- LuMn4Si3 (Cmcm), element: N: the filling of voids (a learned potential's choice of filling) incorporated N content x (atoms/f.u.) 1